cubic TiSrO3, +1% strain applied along the [110] axis by PBEsol → lowest optical phonon at the zone centre (negative if imaginary) -110.7 cm⁻¹
TiSnBa2O6 in Fm-3m by LDA → volume 13 Å³/atom
Ge3C in P3m1, at 12 gigapascals by MACE-MPA-0 (machine-learned potential) → volume 15 Å³/atom
SnWO4 in Pnna by LDA → theoretical band gap 0.8 eV [observed: band gap = 1.7 eV (α, orthorhombic)]
AlBN2 in Pmc21, ε = +3% along [100], all other strain components zero by PBEsol (remark: without LO-TO splitting) → highest zone-center phonon 997 cm-1
orthorhombic MgGeN2, +1.5% strain applied along the [001] axis by SevenNet-l3i5 (machine-learned potential) → energy relative to the unstrained cell 1.968 meV/atom, uniaxial stress, positive in tension 3.508 GPa
Mg2ZnO3 in I4/mmm by PBE → volume 10 Å³/atom
TiTaC2 in R-3m, on the lattice of ZrTaC2 by PBEsol → mean distance to the nearest neighbour 2.272 Å, mean distance from the Ti site to its 6 nearest neighbours 2.273 Å